Computed values

dissociation of CH₃C(CH)(CH₃)N* into CH₃C(CH)CH₃* and N* on Si-terminated hexagonal MoSi₂(101̄1) by RPBE//rev-vdW-DF2 (remark: not checked against measurements) -> reaction energy relative to isolated adsorbed species, without coadsorbate interactions 0.22 eV
hydrogenated amorphous silicon carbonitride (a-SiCN:H, 39 at.% H, Si₃₆N₂₂C₂₈H₅₄ cell), reaction Si-H + NH3 → Si-NH2 + H2 of one molecule with one Si-H bond, at one 1.49 Å Si–H bond selected for a low transition-state energy, attacked Si coordinated by 1 H, 1 N and 2 C, leaving H by 1 Si by PBE0-D3(BJ) on r2SCAN+rVV10 geometries (remark: the same calculation in r2SCAN+rVV10 missed its lab check on reaction energies; the glass is a bond-switching model) -> reaction energy (relative to the gas-phase molecule and pristine glass, by-product in the gas phase, negative if exothermic) -0.57 eV
H-terminated Si(100)-(2×1), one H per surface dimer atom, reaction Si-H* + SiH2I2 → Si-SiH2I* + HI, cell footprint 1.18 nm² by optB88-vdW//r2SCAN+rVV10 (remark: not checked against measurements; other bonds change too) -> reaction energy from the separated reactants to the adsorbed products 0.06 eV, reaction energy between isolated reactants and isolated products 0.33 eV, by-product desorption energy 0.27 eV
SiHN(CH₃)₂* → SiN(CH₃)₂* + H* on the Si-terminated CoSi₂(111) surface by optB88-vdW//rev-vdW-DF2 (remark: not checked against measurements) -> reaction energy relative to isolated adsorbed species, without coadsorbate interactions 0.18 eV
otherwise hydrogen-terminated 4H-SiC(0001) surface with steps one bilayer high, reaction H(g) + NH2* → NH* + H2(g) (abstraction by a radical) at a surface C atom at a step's edge, neighbouring C site occupied by H, cell area 2.62 nm² by r2SCAN+rVV10 (remark: not checked against measurements) -> energy of the separated products relative to the separated reactants -0.67 eV
amorphous Si₃N₄ film surface with NH₂ and NH site densities of 4.3 and 4.3 nm⁻², respectively, reaction [C4H10N]H* + Ru(EtCp)2 → [C4H10N]Ru(EtCp)* + EtCpH (Ru(EtCp)2 = bis(ethylcyclopentadienyl)ruthenium) at a full inhibitor layer of butylamine (bound by BuNH2 → C4H11N*; 1.7 per nm²), cell footprint 1.16 nm² by optB88-vdW//r2SCAN+rVV10 (remark: not checked against measurements; its edge-sharing tetrahedra may be unusually reactive; one patch of a glass that a learned potential made; other bonds change too; the slab has a lower form) -> reaction energy between isolated reactants and isolated products 0.71 eV
reaction Mo((CH3)3CN)Cl* → MoCl* + (CH3)3CN* on Mo(110) by rev-vdW-DF2 (remark: this method puts whole depositions too far uphill) -> reaction energy relative to isolated adsorbed species, without coadsorbate interactions -0.09 eV
a-SiO₂ slab with 4.1 surface OH per nm², reaction O-H* + Ru(PhEt)(Et-chd) → O-Ru(Et-chd)(PhEt·H)* (Ru(PhEt)(Et-chd) = (1-ethyl-1,4-cyclohexadiene)(ethylbenzene)ruthenium), cell footprint 1.45 nm² by optB88-vdW//r2SCAN+rVV10 (remark: not checked against measurements; one patch of a glass that a learned potential made; the slab has a lower form) -> reaction energy from the separated reactants to the adsorbed products -1.27 eV
reaction CCHCCHCH(C)O* + O* → CCHCCCH(C)O* + OH* on the Ru(101̄5) surface by optB88-vdW//rev-vdW-DF2 (remark: not checked against measurements) -> reaction energy relative to isolated adsorbed species, without coadsorbate interactions 0.65 eV
SiH₂OCH(CH₃)₂* → CH₃CH(CH₃)O* + SiH₂* on the Si-terminated C49-TiSi₂(021) surface (a < c < b) by RPBE//rev-vdW-DF2 (remark: not checked against measurements) -> reaction energy relative to isolated adsorbed species, without coadsorbate interactions -0.12 eV
the reaction (Cp)* → cyclo[CCHCHCHCH]* + H* on Al/Co-terminated CoAl(110) by RPBE//rev-vdW-DF2 (remark: not checked against measurements) -> reaction energy relative to isolated adsorbed species, without coadsorbate interactions 0.20 eV
formation of Al(CH₃)* and CH₃CH(CH₂)CH₃* from Al(CH₃CH(CH₂)CH₃)(CH₃)* on the Al₃Ta(110) surface terminated by aluminum by rev-vdW-DF2 (remark: this method puts whole depositions too far uphill) -> reaction energy relative to isolated adsorbed species, without coadsorbate interactions 0.25 eV